DFT results

orthorhombic AlNi$_{3}$Pd$_{3}$Ti$_{5}$ (Imm2) | MS-PBEl | density of electronic states g(E) within roughly 0.4 eV on either side of the Fermi level: 1.038 states/eV per atom
Co5Ir (P4/mmm) | DFT-r2SCAN | density of electronic states g(E) within roughly 0.2 eV on either side of the Fermi level: 0.854 states/eV per atom | spin polarisation in the vicinity of the Fermi level: -60.40 % | largest local magnetic moment (spin contribution): 2.013 μ_B
triclinic Sn$_{2}$Te$_{4}$V (P-1) | DFT-HSE06 | density of electronic states g(E) within roughly 0.4 eV on either side of the Fermi level: 0.207 states/eV per atom | largest local magnetic moment (spin contribution): 2.564 μ_B
cubic Laves phase Pt$_{2}$Pu | optB88-vdW+SOC | magnetization M: 1.57 μB per atom
monoclinic iridium dinitride (IrN$_{2}$) (P2$_{1}$/c), (100) plane strained biaxially by -2.25%, remaining dimensions unchanged | DFT-PBEsol | harmonic average of the effective mass of holes over crystal directions: 0.428 mₑ | average in-plane stress (tensile positive): -26.06 GPa
rhombohedral BrCN (R3m) | r2SCAN+D3(BJ) | heat of formation: 0.38 eV atom⁻¹ [measured: BrCN (Pmmn): formation enthalpy 33.58 kcal/mol (298 K)]
CuAg3Zn2Si2S8 (P1), -2% uniaxial strain along [010] | DFT-HSE06 | calculated direct gap E$_{g}$,dir: 2.576 eV
tetragonal RuScZn$_{5}$ (P4/mmm) | WC | calculated band-gap energy: 0.00 eV
tetragonal CdF$_{6}$MgTl$_{2}$ (P4/mmm) | DFT-HSE06 | heat of formation: -2.51 eV atom⁻¹
monoclinic Al$_{3}$BN$_{5}$Sc (Cm) | RPA@r2SCAN | heat of formation: -1.29 eV atom⁻¹
orthorhombic Al$_{10}$Co$_{3}$NiTi$_{2}$ (Amm2), uniaxial [010] strain of -0.8% | DFT-HSE06 | density of electronic states g(E) within roughly 0.4 eV on either side of the Fermi level: 0.281 states/eV per atom | strain energy: 0.782 meV atom⁻¹ | uniaxial stress (tension positive): -2.336 GPa
monoclinic Cu$_{2}$Fe (P2$_{1}$/m) | BEEF-vdW (remark: not the ground state) | density of electronic states g(E) within roughly 0.4 eV on either side of the Fermi level: 1.006 states/eV per atom | largest local magnetic moment (spin contribution): 2.493 μ_B
CrO (P42/mmc) | DFT-r2SCAN | volume per atom: 11.6 Å³ per atom
Pt2PbSn (Fdd2) | DFT-r2SCAN | softest optical mode frequency at q = 0 (negative if unstable): 44.52 cm^-1
AuNi2InSn4 (P-3m1) | SOGGA | calculated band-gap energy: 0.00 eV
trigonal As$_{2}$B$_{2}$InN (P3m1) | PET-OMat-S (machine-learned potential) | heat of formation: 0.20 eV atom⁻¹
orthorhombic Hg$_{3}$La$_{2}$Pt$_{3}$ (Amm2), (001) plane strained biaxially by -0.8% | DFT-PBEsol | volume per atom: 22.0 Å³ per atom
Hg2Zn5S5Se2 (R3m) | MACE-MPA-0 (machine-learned potential) | volume per atom: 23.0 Å³ per atom
cubic AsNaRh (P2$_{1}$3) | DFT-HSE06 (remark: doubtful: it includes the strain energy of another functional's geometry) | heat of formation: -0.41 eV atom⁻¹
monoclinic CdN$_{3}$ (P2$_{1}$/c) | PET-OMat-S+D3(BJ) (machine-learned potential) | softest optical mode frequency at q = 0 (negative if unstable): 33.96 cm^-1
rhombohedral SSn$_{5}$Te$_{4}$ (R-3m), (10-10) plane strained biaxially by +2%, remaining dimensions unchanged | GAM | strain energy: -1.821 meV atom⁻¹ | average in-plane stress (tensile positive): 0.686 GPa
monoclinic C$_{8}$H$_{4}$N$_{2}$S$_{2}$ (P2$_{1}$/c), 2 GPa | SG4 | harmonic average of the effective mass of holes over crystal directions: 2.128 mₑ
InGaAs2 (Imma) | DFT-r2SCAN | crystal density: 6.596 g/cc | avg. NN distance r$_{NN}$: 2.719 Å | lattice constant a: 7.788 Å | b-axis lattice constant: 11.04 Å | unit cell dimension c: 7.829 Å
tetragonal Ge$_{2}$MoNb$_{2}$ (P4/mbm) | PET-OMAD-S (machine-learned potential) | volume per atom: 15.9 Å³ per atom
Zr2CoPtCu2Al2 (P-4m2) | MACE-MPA-0 (machine-learned potential) | volume per atom: 15.3 Å³ per atom
monoclinic Sb$_{2}$Sc$_{3}$Te (C2/m), chemically ordered, C2/m | DFT-r2SCAN | density of electronic states g(E) within roughly 0.4 eV on either side of the Fermi level: 0.444 states/eV per atom | total energy with respect to the Immm-ordered phase: -0.089 meV atom⁻¹
tetragonal Al$_{3}$Co$_{4}$Cr (P4/mmm) | MACE-MPA-0 (machine-learned potential) | G$_{H}$: 92.58 GPa | isotropic Young's modulus in the Voigt–Reuss–Hill (VRH) scheme: 236.9 GPa | elastic modulus C$_{11}$: 262.0 GPa | elastic modulus C$_{12}$: 113.9 GPa | elastic modulus C$_{13}$: 156.0 GPa | elastic modulus C$_{33}$: 236.4 GPa
orthorhombic AsInO$_{3}$ (Pnma) | GAM | heat of formation: -1.24 eV atom⁻¹
tetragonal Fe$_{7}$Ni$_{3}$PdRu$_{3}$ (P4mm) | PET-OMat-S (machine-learned potential) | volume per atom: 12.2 Å³ per atom
Sr2MnGe2OS6 (P-421m), spins alternating (100) planes | DFT-PBEsol | calculated band-gap energy: 1.36 eV [measured: Sr2MnGe2OS6 (tetragonal, P-421m): band gap 3.2 eV]
orthorhombic CoMg$_{4}$ (Ibam) | WC | density of electronic states g(E) within roughly 0.2 eV on either side of the Fermi level: 0.535 states/eV per atom | spin polarisation in the vicinity of the Fermi level: -33.58 % | largest local magnetic moment (spin contribution): 1.012 μ_B
Mg7Se5Te2 (R3m), +1% uniaxial strain along [11-20] | DFT-HSE06 | calculated direct gap E$_{g}$,dir: 2.412 eV